Computed values

| crystal | space group | functional | remark | result |
|---|---|---|---|---|
| Fe2Pd3CuAl6 | P-3m1 | r2SCAN | - | maximum atomic magnetic moment μ_max 1.90 μ_B; saturation magnetization 0.00 T; magnitude of the spin polarization at the Fermi level 0.00 %; min(E_non-FM) − EFM -60 meV per magnetic atom |
| Ag(BF4)F | P4/n | r2SCAN | - | maximum atomic magnetic moment μ_max 0.39 μ_B; saturation magnetization 0.00 T; min(E_non-FM) − EFM -34 meV per magnetic atom |
| CrRuO4 | I41md | LAK | - | maximum atomic magnetic moment μ_max 2.24 μ_B; saturation magnetization 0.00 T; magnitude of the spin polarization at the Fermi level 100 %; min(E_non-FM) − EFM -108 meV per magnetic atom |
| Cu2RhTiO6 | P21 | r2SCAN | - | maximum atomic magnetic moment μ_max 0.60 μ_B; saturation magnetization 0.02 T; magnitude of the spin polarization at the Fermi level 9 %; min(E_non-FM) − EFM -41 meV per magnetic atom |
| Ba3Ta4ReO15 | P4/mbm | HSE06 | the magnetic order is undecided | maximum atomic magnetic moment μ_max 1.28 μ_B; saturation magnetization 0.00 T; min(E_non-FM) − EFM 1 meV per magnetic atom |
| Mn2TeCl2 | P63/mmc | r2SCAN+rVV10 | - | maximum atomic magnetic moment μ_max 4.33 μ_B; saturation magnetization 0.00 T; min(E_non-FM) − EFM -101.6 meV per magnetic atom |
| IrOF4 | P-3c1 | r2SCAN | the magnetic order is undecided | maximum atomic magnetic moment μ_max 1.21 μ_B; saturation magnetization 0.00 T |
| Sr3CaMn2W2O12 | P1 | r2SCAN+U | - | maximum atomic magnetic moment μ_max 4.19 μ_B; saturation magnetization 0.00 T; min(E_non-FM) − EFM -9 meV per magnetic atom |